First-principles data

HSE06 ΔSCF on r2SCAN geometries gives a hydroxyl's O at interstitial H (charge -1; with two electrons trapped on metals) in melt-quenched amorphous InGaZnO4 (quench rate 3 K/ps) (remark: a learned potential made the glass; without the cell's charged background, about 0.2 eV higher per unit of positive charge; some sites may ionize in a larger cell; some sites aren't minima in HSE06; most sites include a lasting rearrangement of the glass; most sites are probably less stable than at charge +1) a mean O 1s binding-energy shift of the 3 sites coordinated by 1 In and 1 Zn, referenced to the mean for O in the defect-free film of 0.15 eV and a mean O 1s binding-energy shift of the 3 sites coordinated by 1 In and 2 Zn, referenced to the mean for O in the defect-free film of 0.71 eV.